Simulation summary

formula; system; method; remark; result
InGaZnO4 (amorphous); O atom (neighbours Ga at 1.89 Å (which has 4 O), Zn at 1.96 Å (4 O), Zn at 1.99 Å (4 O), Zn at 2.00 Å (4 O)), undefected host, quenched structure no. 6; r2SCAN ΔSCF; "not checked against measurements; a learned potential made the glass"; O 1s chemical shift in binding energy, referenced to the average of all O sites in the defect-free film 0.87 eV
amorphous In-Ga-Zn oxide (In:Ga:Zn = 4:2:3); "O atom (neighbours In at 2.01 Å (which has 4 O), In at 2.17 Å (6 O), In at 2.30 Å (6 O), Zn at 2.32 Å (5 O); 2.28 Å from the defect) at an O vacancy (charge +2; the missing O was bonded to 2 In and 1 Zn; nearest metals Zn at 2.0 Å, In at 2.4 Å, In at 2.6 Å, In at 3.1 Å and Zn at 3.1 Å)"; r2SCAN ΔSCF; "not checked against measurements; a learned potential made the glass; without the cell's charged background, about 0.2 eV higher per unit of positive charge"; O 1s chemical shift in binding energy, referenced to the average of all O sites in the defect-free film 0.13 eV
amorphous oxide of In and Ga in the atomic ratio 3:1; "O atom (of a hydroxyl; neighbours In at 2.10 Å (which has 4 O), In at 2.21 Å (6 O); H at 0.983 Å; 0.98 Å from the defect) at interstitial H (charge -1; as a hydroxyl; nearest metals In at 2.6 Å, In at 2.8 Å, In at 2.8 Å, In at 2.9 Å and Ga at 3.0 Å)"; r2SCAN ΔSCF; "a learned potential made the glass; the structure isn't a minimum in HSE06; it may ionize in a larger cell; metals trap two of the electrons, and in HSE06 such forms are almost never as stable as charge +1; includes a lasting rearrangement of the glass; without the cell's charged background, about 0.2 eV higher per unit of positive charge"; O 1s chemical shift in binding energy, referenced to the average of all O sites in the defect-free film 0.38 eV
amorphous oxide of Ga and Zn in the atomic ratio 2:1; O atom (neighbours Ga at 1.85 Å (which has 5 O), Ga at 1.86 Å (5 O), Zn at 1.87 Å (4 O)), undefected host, quenched structure no. 2; r2SCAN ΔSCF; "not checked against measurements; a learned potential made the glass"; O 1s chemical shift in binding energy, referenced to the average of all O sites in the defect-free film -0.34 eV
amorphous InGaZn4O7 capped with amorphous HfO2; "O atom (bonded to 3 Zn at 1.92 to 2.22 Å and 1 Hf at 2.17 Å; 3.3 Å from the defect's centre; 1.2 Å into the amorphous InGaZn4O7 from the interface) at an O vacancy with added 2 H (charge +2; 0.1 Å into the amorphous InGaZn4O7 from the interface) in a stack"; HSE06 ΔSCF; "atoms' shifts narrowly missed their lab check; one small model of the interface; includes a wider rearrangement of the stack"; O 1s binding energy shift relative to the average inside the defect-free amorphous InGaZn4O7 0.31 eV
monoclinic hafnium oxide; nickel interstitial (Ni_i), charge 0, atom: O with 1 Ni at 1.87 Å and 3 Hf at 2.09 to 2.21 Å, 1.9 Å from the defect; PBEsol ΔSCF on r2SCAN geometries; such values missed their lab check; "O 1s core-level shift relative to the same site in the perfect crystal 0.78 eV; O 1s BE shift referenced to the mean over O sites in the pristine host 0.54 eV"
amorphous In-Ga-Zn-O (In:Ga:Zn = 1:1:2); O atom (neighbours Zn at 1.95 Å (which has 4 O), Zn at 2.00 Å (4 O), Zn at 2.04 Å (4 O), Zn at 2.07 Å (4 O)), undefected host, quenched structure no. 6; r2SCAN ΔSCF; "not checked against measurements; a learned potential made the glass"; O 1s chemical shift in binding energy, referenced to the average of all O sites in the defect-free film 0.20 eV
amorphous In-Ga oxide (In:Ga = 1:5); "O atom (neighbours Ga at 1.86 Å (which has 5 O), Ga at 1.93 Å (4 O), In at 2.07 Å (6 O); 3.8 Å from the defect) at an O vacancy holding two H (charge 0; as two H on metals; the missing O was bonded to 3 Ga; nearest metals Ga at 2.0 Å, Ga at 2.0 Å, Ga at 2.5 Å, Ga at 3.2 Å and Ga at 3.6 Å)"; LAK ΔSCF on r2SCAN geometries; "not checked against measurements; a learned potential made the glass"; O 1s chemical shift in binding energy, referenced to the average of all O sites in the defect-free film -0.44 eV